Simulation summary

| crystal | space group | system | theory | remark | result |
|---|---|---|---|---|---|
| film of rhombohedral Al₂O₃(011̄2) on SiO₂(100) (I4̄2d), coincidence cell 2 | - | - | r2SCAN+rVV10 with HSE06 band edges | - | valence band lineup (Al₂O₃ measured from SiO₂) 1.05 eV; conduction band lineup (Al₂O₃ measured from SiO₂) 1.42 eV |
| HfW on amorphous SiO2 | - | - | r2SCAN | a learned potential made the glass | EWF 3.89 eV; Φm of the separated electrode 3.42 eV; unrelaxed work of separation 2.94 J m⁻² |
| monolayer Sb2Te3 on RuO2(110) | - | - | r2SCAN+rVV10 | the sheet didn't stay whole | unrelaxed work of separation W_sep 0.586 J m⁻²; interfacial separation d_int 2.02 Å; work function Φ of the contact 5.49 eV; VL shift on addition of the two-dimensional layer -0.713 eV |
| Fm-3m Au(111) on Pm-3m ScAl3(111) | - | - | r2SCAN+rVV10 | - | work of separation 3.00 J m⁻²; shortest distance across the interface 2.64 Å; ΔΦ (Au relative to ScAl₃) 0.829 eV |
| Rh(111) on top of spinel-structured MgAl₂O₄(001) | - | - | r2SCAN+rVV10 with HSE06 band edges | - | n-type SBH 3.49 eV |
| R-3c Al2O3(01-12) on P42/mnm MgTa2O6(101) | - | - | r2SCAN+rVV10 | - | work of separation 1.65 J m⁻²; shortest distance across the interface 1.77 Å; interface dipole potential -1.30 eV |
| film of cubic LiBr(110) on tetragonal Si₃Ge(112) [diamond structure (110)], coincidence cell 2 | - | - | r2SCAN+rVV10 with HSE06 band edges | - | valence band lineup (LiBr measured from Si₃Ge) -3.35 eV; conduction band lineup (LiBr measured from Si₃Ge) 1.96 eV |
| Fm-3m MgO(100) on Fm-3m Ba2MgWO6(100) | - | - | r2SCAN+rVV10 | - | work of separation 2.07 J m⁻²; shortest distance across the interface 2.08 Å; interface dipole potential -0.726 eV |
| Ho₂RuPt | Fm3̄m | - | r2SCAN | - | E_f -0.91 eV/atom |
| Ta₅N₈F | C2/m | partner: Cu(001) | r2SCAN+rVV10 | - | r2SCAN+rVV10 work of adhesion Wad with Cu(001) 0.41 J m⁻²; Wad/W_coh with Cu(001) (r²SCAN+rVV10) 0.10; interface energy with Cu(001) (r2SCAN+rVV10) 2.19 J m⁻² |
| cubic BaSnO₃(100) with a rhombohedral MoB₂(011̄2) overlayer | - | - | r2SCAN+rVV10 | - | shortest distance across the interface 1.46 Å; interface dipole potential 0.206 eV |
| MgBe₂N₂ | P3̄m1 | - | HSE06 | - | calculated bandgap energy 5.41 eV |
| SrHfO₃/PbZr₀.₅Ti₀.₅O₃ heterostructure on SrZr₀.₅Hf₀.₅O₃(001) | - | - | a dielectric-dependent hybrid + SOC | - | valence band lineup (SrHfO₃ measured from PbZr₀.₅Ti₀.₅O₃) -1.30 eV; calculated energy gap of SrHfO₃ 6.44 eV; calculated energy gap of PbZr₀.₅Ti₀.₅O₃ 3.14 eV |
| film of orthorhombic BiVO₄(001) on orthorhombic RuP₂(001) | - | - | r2SCAN+rVV10 with HSE06 band edges | - | valence band lineup (BiVO₄ measured from RuP₂) -2.66 eV; conduction band lineup (BiVO₄ measured from RuP₂) -0.153 eV |
| P63mc PbI2(0001) [4H polytype] on R3m InSe(0001) | - | - | r2SCAN+rVV10 with HSE06 band edges | - | valence band lineup (PbI₂ measured from InSe) -0.868 eV; conduction band lineup (PbI₂ measured from InSe) 0.206 eV |
| film of cubic SrF₂(111) on hexagonal BaAgSb(0001) | - | - | r2SCAN+rVV10 with HSE06 band edges | - | valence band lineup (SrF₂ measured from BaAgSb) -8.18 eV; conduction band lineup (SrF₂ measured from BaAgSb) 0.539 eV |